BeAg2SnS4 (I-42m) / MS2 / calculated Eg (direct): 0.728 eV
CrMnO8Sb2 (Cmmm), +2.25% shear, axes [010] and [100] / PBEsol+DMFT / max. long-lived d moment (PM state): 3.881 Bohr magnetons / largest instantaneous d-shell magnetic moment: 3.953 Bohr magnetons
C20H20F6O4PS12 (P-1), +0.75% axial strain in the [010] direction / r²SCAN+D3(BJ) / longest center-to-vertex distance in the H coordination polyhedron: 1.096 Å
BrFRb (I4/mmm) / HSE / formation energy from the elements: -1.9 eV atom⁻¹
AcBa2Br2LaO4 (Amm2) / r²SCAN / mass per unit volume: 5.788 g cm⁻³ / avg. NN distance rNN: 2.648 Å / lattice constant a: 6.003 Å / cell parameter along the b axis: 6.003 Å / unit-cell edge length c: 13.76 Å / average distance from the Br site to its 22 nearest neighbors: 4.023 Å
CdGa2Ir2 (P4/mbm) / PET-MAD-S 1.6 (machine-learned potential) / volume per atom: 15 Å³ per atom
CoGdPb5 (P4/mmm) / HSE / volume per atom: 27 Å³ per atom
CsH4RbSr (Cmcm) / GGA-PBEsol / calculated VBM–CBM gap: 2.7 eV
CdPb5SeTe5 (P3m1), biaxially strained by -2.4% in the (0001) plane / HSE / calculated VBM–CBM gap: 0.7 eV
Ge4MnS5 (I4), spins antiparallel between neighbouring (101) planes / CAM-B3LYP / largest single-site spin moment (m_max): 4.470 Bohr magnetons
ClHSZr (R3m) / rev-vdW-DF2 (remark: without LO-TO splitting) / maximum zone-center phonon frequency (no LO-TO splitting): 1368 cm-1
cubic O6Pb2ScTa / HSE / calculated Eg (direct): 3.650 eV